First-principles data

| compound | space group | theory | formation energy [eV/atom] |
|---|---|---|---|
| Ga6SnO10F2 | Cm, monoclinic | rev-vdW-DF2 | -2.02 |
| K3TlNbO3F3 | Aem2, orthorhombic | r²SCAN+rVV10 | -2.70 |
| Ba9In3O2 | P-3m1, trigonal | DFT-r2SCAN | -1.07 |
| CuMo2O6 | P-1, triclinic | r²SCAN+U | -1.65 |